Calculated properties

r2SCAN shifted to the HSE06 gap run on Y2ZnS4 [#227] finished: n(0) = 2.38, ε_inf = 5.65, refractive index at 589 nm = 2.52, energy at which direct absorption first reaches 1 per micrometre = 3.03 eV, calculated excess of the optical onset over the energy gap = 1.38 eV, energy at which direct absorption first reaches 10 per micrometre = 3.58 eV
r²SCAN run on LaAgSn [#186] finished: αs (opaque sample) = 47 %, fraction of daylight transmitted by a 10-nm-thick film = 24 %, width of the hyperbolic region = 0.00 eV, average interband contribution to Im(ε) in the 800–2500 nm range = 18
r²SCAN run on AcWN3 [#161] finished: nearest-neighbour W–N distance = 1.88 angstrom, nearest-neighbour Ac–N distance = 2.70 angstrom
r²SCAN run on V5Cr4Ru [#123] finished: per-atom electron population of the occupied V(3d) states = 3.9, occupied V 3d band center relative to the Fermi level = -1.78 eV, per-atom electron population of the occupied Cr(3d) states = 5.2, occupied Cr 3d band center relative to the Fermi level = -1.66 eV, per-atom electron population of the occupied Ru(4d) states = 7.3, occupied Ru 4d band center relative to the Fermi level = -3.29 eV
r2SCAN+rVV10 run on GeO [#29] finished: electron effective mass along the b axis = 0.73 m₀, electron effective mass along [100] = 0.95 m₀, electron mass parallel to the c-axis = 1.4 m₀
r2SCAN+rVV10 run on C12H12CoN10O2S2 [#14] finished: nearest-neighbour O–H distance = 0.98 angstrom, nearest-neighbour C–H distance = 1.08 angstrom, nearest-neighbour C–N distance = 1.18 angstrom, nearest-neighbour C–S distance = 1.62 angstrom, nearest-neighbour Co–N distance = 2.04 angstrom
r2SCAN+U shifted to the HSE06 gap run on AgFeMo2O8 [#15] finished: n(0) = 2.08, ε_inf = 4.32, refractive index at 589 nm = 2.16, double refraction at long wavelengths = 0.061, birefringence (λ = 589 nm) = 0.080, Vd = 15
r2SCAN+U run on RbMoF6 [Immm] finished: electron effective mass m* = 30.00 m₀
r²SCAN run on RhPt [#59] finished: average Bader charge of Rh = 0.16 e, average Bader charge of Pt = -0.16 e
r²SCAN run on ScHfPd4 [#12] finished: wavelength of the dip in reflectivity = 480 nm, dip reflectivity R_dip = 35 %
r²SCAN run on NbCrRuZn [#216] finished: mean atomic volume = 14.6 Å^3/atom
r2SCAN+U run on Zn5MnO4(BO3)2 [#26] finished: average Bader charge of Zn = 1.39 e, average Bader charge of Mn = 1.95 e, average Bader charge of B = 2.41 e, average Bader charge of O = -1.37 e
r²SCAN run on LaCuInGa2 [#44] finished: shear modulus μ = 43.1 GPa, Young's modulus E = 110 GPa, Poisson ratio (ν) = 0.27, calculated density = 7.35 g/cc, bulk modulus = 79.9 GPa, universal anisotropy index A^U = 0.68
r2SCAN+rVV10 run on CaY2P [R-3m] finished: nearest-neighbour Y–P distance = 2.75 angstrom, shortest Ca–Ca distance = 3.91 angstrom
r²SCAN run on SrCu7Zn5 [Imm2] finished: lightness (L*) = 89, color coordinate a* = 1, colour coordinate b* = 10, chroma C* = 10
r²SCAN run on Sr2PdPt3Sb4 [P-4m2] finished: Vzz(Sr) = 0.99 ×10²¹ V/m², Sr-site field-gradient asymmetry parameter = 0.58, abs(CQ) for Sr = 7.29 MHz, highest Sr NQR frequency = 1.18 MHz, Vzz(Pd) = -0.15 ×10²¹ V/m², Pd-site field-gradient asymmetry parameter = 0.00